* Ag4GeO4 [P42/n]: derived from AMSET without the carriers' screening of phonons (r2SCAN's bands fitted to HSE06's, with spin-orbit coupling), and from the phonons' Boltzmann equation (r2SCAN) peak figure of merit with holes at 600 K for the lattice scaled from 300 K 0.529
* half-Heusler TiPdSn: derived from AMSET without the carriers' screening of phonons (r2SCAN's bands fitted to HSE06's, with spin-orbit coupling), and from the phonons' Boltzmann equation (r2SCAN) peak figure of merit with holes at 600 K for the lattice scaled from 300 K 0.548
* CuHg2AlS4 [I-4, No. 82]: derived from AMSET without the carriers' screening of phonons (r2SCAN's bands fitted to HSE06's, with spin-orbit coupling), and from the phonons' Boltzmann equation (r2SCAN) peak figure of merit with holes at 600 K for the lattice scaled from 300 K 1.097
* AgCd2InS4 [Cm]: derived from AMSET without the carriers' screening of phonons (r2SCAN's bands fitted to HSE06's, with spin-orbit coupling), and from the phonons' Boltzmann equation (r2SCAN+rVV10) peak figure of merit with holes at 600 K for the lattice scaled from 300 K 0.5
* Cd5Te4S [R3m, No. 160]: derived from AMSET without the carriers' screening of phonons (r2SCAN's bands fitted to HSE06's, with spin-orbit coupling), and from the phonons' Boltzmann equation (r2SCAN+rVV10) peak figure of merit with holes at 600 K for the lattice scaled from 300 K 0.152
* Ga4SnSb2Te [I-42m]: derived from AMSET without the carriers' screening of phonons (r2SCAN's bands fitted to HSE06's, with spin-orbit coupling), and from the phonons' Boltzmann equation (r2SCAN+rVV10) peak figure of merit with holes at 600 K for the lattice scaled from 300 K 0.309
* Ba3TaSb3O [Pnma, No. 62]: derived from AMSET without the carriers' screening of phonons (r2SCAN's bands fitted to HSE06's, with spin-orbit coupling), and from the phonons' Boltzmann equation (r2SCAN+rVV10) peak figure of merit with holes at 600 K for the lattice scaled from 300 K 0.173
* CuMg2InS4 [I-42m]: derived from AMSET without the carriers' screening of phonons (r2SCAN's bands fitted to HSE06's, with spin-orbit coupling), and from the phonons' Boltzmann equation (r2SCAN+rVV10) peak figure of merit with holes at 600 K for the lattice scaled from 300 K 0.133
* HfGeTe4 [Cmc21, No. 36]: derived from AMSET without the carriers' screening of phonons (r2SCAN's bands fitted to HSE06's, with spin-orbit coupling), and from the phonons' Boltzmann equation (r2SCAN+rVV10) peak figure of merit with holes at 600 K for the lattice scaled from 300 K 0.314
* Ga2SiSe [I-42d, No. 122]: derived from AMSET without the carriers' screening of phonons (r2SCAN's bands fitted to HSE06's, with spin-orbit coupling), and from the phonons' Boltzmann equation (r2SCAN) peak figure of merit with holes at 600 K for the lattice scaled from 300 K 0.37
* BeTe [F-43m, No. 216]: derived from AMSET without the carriers' screening of phonons (r2SCAN's bands fitted to HSE06's, with spin-orbit coupling), and from the phonons' Boltzmann equation (r2SCAN+rVV10) peak figure of merit with holes at 600 K for the lattice scaled from 300 K 0.0313
* KLuZnTe3 [Cmcm]: derived from AMSET without the carriers' screening of phonons (r2SCAN's bands fitted to HSE06's, with spin-orbit coupling), and from the phonons' Boltzmann equation (r2SCAN+rVV10) peak figure of merit with holes at 600 K for the lattice scaled from 300 K 0.314
* Cu2In2SiS6 [Cc, No. 9]: derived from AMSET without the carriers' screening of phonons (r2SCAN's bands fitted to HSE06's, with spin-orbit coupling), and from the phonons' Boltzmann equation (r2SCAN) peak figure of merit with holes at 600 K for the lattice scaled from 300 K 0.402
* defect chalcopyrite CdAl2Se4 [I-4, No. 82]: derived from AMSET without the carriers' screening of phonons (r2SCAN's bands fitted to HSE06's, with spin-orbit coupling), and from the phonons' Boltzmann equation (r2SCAN+rVV10) peak figure of merit with holes at 600 K for the lattice scaled from 300 K 0.179